Computed values

| formula | space group | system | functional | change in the relaxed work of separation per H atom (its segregation energy from the crystal to the new surface, negative if it embrittles) [eV] | relative change in the relaxed work of separation (from the pure crystal's) [%] |
|---|---|---|---|---|---|
| Al (aluminium) | Fm$\bar{3}$m | cleavage fracture along a (111) sheet of H_i defects, H areal density 7.26 nm⁻², i.e. 1 per 2 in-plane primitive cells, uncharged cell, interlayer spacing 2.30 Å at the cut | r2SCAN+rVV10 on r2SCAN geometries | -0.61 | -32.4 |
| Cu (copper) | Fm$\bar{3}$m | cleavage fracture along a (111) sheet of H_i defects, H areal density 9.04 nm⁻², i.e. 1 per 2 in-plane primitive cells, uncharged cell, interlayer spacing 2.06 Å at the cut | RPBE on rescaled r2SCAN geometries | -0.64 | -39.2 |